Simulation summary

Q: What does r2SCAN+rVV10//rev-vdW-DF2 give for the reaction CH3CH(CH3)CH2C(CH3)CH3* → CH3CH(CH3)CHC(CH3)CH3* + H* on Ru(10-15) (remark: the same calculation in rev-vdW-DF2 missed its lab check)?
A: The intrinsic activation energy of the surface step, from the adsorbed reactant is 0.16 eV.

Q: What does rev-vdW-DF2 give for HCO_ad → CH_ad + O_ad on RhSi(011) (MnP-type, Si-terminated, axes b < a < c) (remark: not checked against measurements)?
A: The reaction energy for separately adsorbed reactants and products is 0.71 eV.

Q: What does r2SCAN+rVV10//rev-vdW-DF2 give for surface-bound RhO(hfacac) on Rh(111) (hfac: hexafluoroacetylacetonate) (remark: the same calculation in rev-vdW-DF2 missed its lab check; the slab's lower magnetic state isn't used)?
A: The formation energy with Rh(s), H2O(g), CH4(g), HF(g) and H2(g) as reference species is 10.05 eV.

Q: What does PBEsol give for a germanium atom occupying a nickel lattice site (Ge_Ni) in orthorhombic NiSi in No. 62 (remark: not checked against measurements)?
A: The lowest principal value of the force dipole tensor (positive when it dilates the crystal) is 6.9 eV, the intermediate principal elastic dipole component (sign convention: positive = expansive) is 11.0 eV and the maximum eigenvalue of the elastic dipole tensor Pij (positive = expansive) is 14.5 eV.